Calculated properties

compound  case  theory  remark  relative energy (polar Pca2_1 phase = 0) [meV per formula unit]
aluminum-doped tetragonal Hf$_{0.75}$Zr$_{0.25}$O$_{2}$ (space group P42/nmc) with Al on 12.5% of its cation sites and compensating vacancies on 3.12% of its O sites  no applied stress, one SQS realization with cell contents Hf$_{21}$Zr$_{7}$Al$_{4}$O$_{62}$  r2SCAN  the same calculation in r2SCAN+rVV10 missed its lab check; the tetragonal cell is distorted, and is tetragonal only on average  -39.6
monoclinic HfO$_{2}$ (P21/c) alloyed with Mg and Ta at 3.12% and 6.25% of the metal sites, respectively  no applied stress, one SQS realization with cell contents Hf$_{29}$Ta$_{2}$MgO$_{64}$  r²SCAN+rVV10  not checked against measurements  -43.3
tetragonal (P42/nmc) ZrO$_{2}$ co-doped with Al on 6.25% and Si on 3.12% of the cation sites, with compensating vacancies on 1.56% of the O sites  no applied stress, one SQS realization with cell contents Zr$_{29}$Al$_{2}$SiO$_{63}$  HSE06 on r²SCAN+rVV10 geometries  the same calculation in r2SCAN+rVV10 missed its lab check; the polar phase is strongly distorted  -32.7
m-ZrO$_{2}$ (space group P21/c) with substitutional Gd at 12.5% of cation sites and F at 6.25% of anion sites  no applied stress, one SQS realization with cell contents Zr$_{28}$Gd$_{4}$O$_{60}$F$_{4}$  PBEsol  not checked against measurements  -40.3
tetragonal (P42/nmc) Hf0.25Zr0.75O2 with Si on 3.12% of the cation sites  stress-free, one quasi-random Zr24Hf7SiO64 cell  r2SCAN  the same calculation in r2SCAN+rVV10 missed its lab check  -5.4
ZrO$_{2}$ + 6.25 at.% Sr + 12.5 at.% Nb (cation basis), orthorhombic Pbca, antipolar  no applied stress, one SQS realization with cell contents Zr$_{26}$Nb$_{4}$Sr$_{2}$O$_{64}$  LDA  not checked against measurements  -11.2
m-ZrO$_{2}$ (space group P21/c) with substitutional Sc at 3.12% of cation sites and Cl at 1.56% of anion sites  no applied stress, one SQS realization with cell contents Zr$_{31}$ScO$_{63}$Cl  HSE06 on r²SCAN+rVV10 geometries  not checked against measurements  -57.5
tetragonal (P42/nmc) ZrO2 with Si on 6.25% of the cation sites and Ce on 6.25% of the cation sites  stress-free, one quasi-random Zr28Si2Ce2O64 cell  PBEsol  the same calculation in r2SCAN+rVV10 missed its lab check  -90.9
Pbcn-ZrO$_{2}$ containing 6.25 at.% Sc (cation basis) and 3.12 at.% Cl (anion basis)  no applied stress, one SQS realization with cell contents Zr$_{30}$Sc$_{2}$O$_{62}$Cl$_{2}$  PBEsol  not checked against measurements  71.8
HfO$_{2}$ + 3.12 at.% Si + 3.12 at.% Ti (cation basis), orthorhombic Pbca, antipolar  no applied stress, one SQS realization with cell contents Hf$_{30}$SiTiO$_{64}$  r²SCAN+rVV10  not checked against measurements  -6.0
monoclinic (P21/c) HfO2 with Y on 3.12% of the cation sites and P on 3.12% of the cation sites  stress-free, one quasi-random Hf30YPO64 cell  HSE06 on r²SCAN+rVV10 geometries  not checked against measurements  -68.5
monoclinic ZrO$_{2}$ (P21/c) alloyed with La and V at 3.12% and 3.12% of the metal sites, respectively  no applied stress, one SQS realization with cell contents Zr$_{30}$LaVO$_{64}$  r2SCAN  not checked against measurements  -34.1
tetragonal (P42/nmc) Hf$_{0.5}$Zr$_{0.5}$O$_{2}$ with Se on 1.56% of the anion sites  no applied stress, one SQS realization with cell contents Hf$_{16}$Zr$_{16}$O$_{63}$Se  HSE06 on r²SCAN+rVV10 geometries  the same calculation in r2SCAN+rVV10 missed its lab check; the tetragonal cell is distorted, and is tetragonal only on average  48.2
tetragonal (P42/nmc) ZrO2 with Y on 12.5% of the cation sites and W on 6.25% of the cation sites  stress-free, one quasi-random Zr26Y4W2O64 cell  PBEsol  the same calculation in r2SCAN+rVV10 missed its lab check; the tetragonal cell is distorted, and is tetragonal only on average  -22.9
Si/Ce co-doped tetragonal Hf$_{0.5}$Zr$_{0.5}$O$_{2}$ (P42/nmc) with 6.25% Si and 6.25% Ce on the cation sites  no applied stress, one SQS realization with cell contents Hf$_{14}$Zr$_{14}$Si$_{2}$Ce$_{2}$O$_{64}$  r²SCAN+rVV10  this method missed its lab check; the tetragonal cell is distorted, and is tetragonal only on average  -71.0
terbium-doped tetragonal ZrO$_{2}$ (space group P42/nmc) with Tb on 18.8% of its cation sites and compensating vacancies on 4.69% of its O sites  no applied stress, one SQS realization with cell contents Zr$_{26}$Tb$_{6}$O$_{61}$  HSE06 on r²SCAN+rVV10 geometries  the same calculation in r2SCAN+rVV10 missed its lab check; the polar phase is strongly distorted; a more distorted form of the stress-free polar phase is lower; nearer to cubic than to tetragonal  -65.2